Simulation summary

formula, space group, case, functional, ionization potential [eV]
BiVO4, Pbcn, "(011) surface, ending in BiO (out of BiVO2) over O, VO (out of BiVO2) and O, from the bulk band edges", hybrid DFT (HSE06), 7.3